Simulation summary

clean C54-TiSi2(001) slab, surface Ti atom (bonded to H and 8 Si; 0.1 Å below the adsorbate-free surface's top heavy atom) beside intact adsorbed W(NtBu)2(NMe2)2, coverage 0.64 per nm²
functional: r²SCAN+rVV10
remark: the thin slab distorts; the surface is metastable, as it has a lower form; partly dissociated, with a bond stretched by over 18%; a bond of the surface opens
bond distance R(Ti–H): 2.16 Å
shortest Ti–Si bond length: 2.54 Å
d_max(Ti–Si): 2.81 Å